Calculated properties

crystal  space group  theory  result
Sr2BiGaO5  Cmc21  r2SCAN  electron effective mass along the a axis 0.52 m₀; effective mass of electrons along the crystallographic c axis 0.88 m₀; effective mass of electrons along the crystallographic b axis 1.2 m₀
β-Ca2(SO4)2·H2O  -  r2SCAN  in-plane electron effective mass m*_ab 0.63 m₀; effective mass of electrons along the crystallographic c axis 0.64 m₀
La3AgSnS7  P63  r2SCAN  in-plane electron effective mass m*_ab 2.4 m₀; effective mass of electrons along the crystallographic c axis 0.77 m₀
BaLuCuSe3  Cmcm  r2SCAN+rVV10  electron effective mass along the a axis 0.31 m₀; effective mass of electrons along the crystallographic b axis 0.80 m₀; effective mass of electrons along the crystallographic c axis 0.88 m₀